Formula	Space group	Case	Method	Remark	Result
bare Mo(110)	-	MoO2Cl2 adsorbed on a full inhibitor layer of 3-hexyne (bound by hexyne → C6H9* + ½ H2; 3.3 per nm²), less one molecule per cell,, 1.54 nm² cell, gas at 10 Pa	transition-state theory on r2SCAN+rVV10	not checked against measurements; with estimated vibrations	log10 θ_eq of the intact molecule at 400 °C, neglecting reactions 0.0
3-atom W cluster on Ru(0001), with a full layer of H in fcc hollows	-	best structure found, including reacted configurations	RPBE	the same calculation in r2SCAN+rVV10 missed its lab check; it reacts with the surface, and a lower structure may well be missing	energy per atom to break the cluster up completely into isolated adatoms on the surface 1.53 eV; ΔE per atom relative to bulk metal 1.33 eV; E_b/n relative to isolated gas-phase atoms (positive = bound) 6.32 eV
clean Ge(001)-2×1	-	reaction P (second layer) + Ge (top layer) → P (top layer) + Ge (second layer) (direct exchange between the top two layers; the two bonded atoms swap places directly, with no adatom or vacancy to help), 2.56 nm² cell	HSE06-D3(BJ)//r2SCAN+rVV10	not checked against measurements; its electronic state is in doubt	reaction energy ΔE -0.21 eV; reaction energy to the product, at the best site found -0.29 eV
amorphous In-Ga-Zn-O (In:Ga:Zn = 2:1:2)	-	O atom (bonded to 1 In, 2 Ga and 1 Zn at 1.89 to 2.46 Å), melt-quench model no. 4, without defects	HSE06 on r2SCAN geometries	such values missed their lab check; a learned potential made the glass	¹⁷O quadrupolar coupling constant C_Q 3.91 MHz
Me-amd adsorbed on Al/Ni-terminated NiAl(110) precovered with 5.3 Al(CH3) per nm²	-	0.94 nm² cell, Me-amd: N,N'-dimethylacetamidinate	rev-vdW-DF2	an adsorbed state may be short-lived	minimum adsorbate–surface N–Ni distance 2.01 Å; minimum adsorbate–surface N–Al distance 1.96 Å; longest C-N bond length in the adsorbate 1.45 Å; adsorbate C–C bond length 1.52 Å
Br atom transfer from adsorbed SiBr3Cl to the Si-terminated TaSi2(10-12) surface, leaving SiBr2Cl*	-	-	r2SCAN+rVV10//rev-vdW-DF2	not checked against measurements	ΔE_r (each adsorbed species calculated separately) -1.33 eV
TiN(111), with a full layer of O in the places of the next N, and H on one O in three, carrying the product of O-H* + RuCp2 → O-Ru(C5H5)* + CpH	-	H2 adsorbed, 0.93 nm² surface unit cell	transition-state theory on optB88-vdW//r2SCAN+rVV10	not checked against measurements	decadic logarithm of the molecular desorption rate constant in s⁻¹ at 150 °C 12.7; decadic logarithm of the molecular desorption rate constant in s⁻¹ at 250 °C 12.8; decadic logarithm of the molecular desorption rate constant in s⁻¹ at 350 °C 12.8; decadic logarithm of the molecular desorption rate constant in s⁻¹ at 450 °C 12.8
the third transition state in the aqueous cleavage of the Si-Si bond of Si(GeH3)2(OH)-SiH3 (a cluster model of SiGe) by OH⁻	-	3 further explicit waters, etchant at 1 mol/L, associative path; at this point: H transfer	B3LYP-D4/C-PCM	-	Si(central)–Si(leaving) bond length 3.987 Å; imaginary frequency magnitude 1030 cm^-1
process H2O + B(OH)2(NHSiH3) → SiH3(NH2) + B(OH)3 in the aqueous phase	-	1 M undissociated species in pure water, implicit solvent only	r2SCAN-D4/SMD//B3LYP-D4	checked against only a few measurements	ΔG at 25 °C -28.5 kJ/mol
I atom transfer from adsorbed SiHI2 to the Si-terminated Mo3Si(110) surface, leaving SiHI*	-	-	harmonic transition-state theory on optB88-vdW//rev-vdW-DF2	the same calculation in rev-vdW-DF2 missed its lab check on barriers	log10(k_f/s⁻¹) at 200 °C 10.6; log10(k_f/s⁻¹) at 300 °C 11.0; log10(k_f/s⁻¹) at 400 °C 11.3; log10 of the reverse reaction rate per site in s⁻¹ at unit coverages and 300 °C 10.6
an isolated pair of neutral Ni and Pb atoms	-	lowest electronic state found, head-on collision, by centre-of-mass energy	scalar-relativistic MP2	not checked against measurements; lacks spin-orbit coupling, which matters here; less sure, as one determinant describes the pair poorly	minimum interatomic separation R_min in a collision at 30 eV 1.393 Å; minimum interatomic separation R_min in a collision at 100 eV 1.141 Å
cubic ordered In0.75Al0.25As	P-43m, no. 215	Zr replacing Al, ordered alloy	DD-RSH-CAM + a hydrogenic model with r2SCAN's band mass	spin-orbit coupling matters here, and is left out; less sure for a partly filled d or f shell; this method missed its lab check	ε(+/0) − E_v 1.15 eV; E_c − ε(+/0) 0.00 eV
amorphous MoO3 with 4.1 OH/nm² (model of the native oxide on Mo)	-	reaction [C6H6N]* + MoO2Cl2 → Cl* + [C6H6N]MoO2Cl at a full inhibitor layer of aniline (bound by aniline + OH* → C6H6N* + H2O; 2.7 per nm²), 1.46 nm² surface unit cell	optB88-vdW//r2SCAN+rVV10	not checked against measurements; an unconfirmed saddle; one patch of a glass that a learned potential made	energy of the transition state with respect to the separated reactants 0.25 eV; surface reaction barrier starting from the adsorbed state 1.22 eV
otherwise H-covered Si(111)	-	reaction SiH3Cl(g) → SiH3* + Cl* (dissociative adsorption) at two neighbouring top atoms (bare Si and bare Si), 1.15 nm² cell	r2SCAN+rVV10	this method missed its lab check on barriers	barrier height referenced to the adsorbed state 0.18 eV; E_TS − E(separated reactants) -0.08 eV; E_a,rev 2.52 eV; max(E_j − E_i) over all states i and later states j of the reaction path 0.18 eV
H interstitial in amorphous In-Zn-O (In:Zn = 2:1)	-	N = 168 atoms, sample 8, E_F − E_CBM = 0, with respect to ½H2	DFT (r2SCAN)	a learned potential made the glass; not checked against measurements; corrected for the glass's own relaxation	defect formation energy at the lowest-energy site, q = +1 -1.74 eV
Ge(100)-(2×1), with one H on each dimer atom	-	etch step (*Ge)2(*GeH)GeH + HF(g) → (*Ge)2GeHF + *GeH2 (HF breaking the Ge-Ge dimer bond), 1.28 nm² cell	HSE06-D3(BJ)//r2SCAN+rVV10	its k-points omit Γ, so the gap may be too wide	calculated electronic gap of the starting thin slab model, counting surface states 1.74 eV; slab HOMO energy vs. vacuum before the reaction step -5.11 eV; energy of the lowest unoccupied state of the initial slab, referenced to vacuum -3.37 eV; calculated E_gap (thin slab, incl. surface states, TS) 1.57 eV; calculated bandgap of the thin slab with surface states in the adsorbed-product configuration 1.85 eV